Computed values

Compound  Space group  Method  Remark  Density of states within about 0.2 eV of the Fermi energy [states/eV per atom]  Spin polarization P close to the Fermi level [%]  Highest spin moment of any atom [Bohr magnetons]
Ni5In  C2/m  HSE  doubtful: the cell isn't fully relaxed  0.284  -10.64  0.933